compound, symmetry, system, theory, theoretical band-gap energy [eV]
TiFe2Al, "P4/mmm, No. 123", -1.5% biaxial strain in the (100) plane, PBEsol+DMFT, 0.00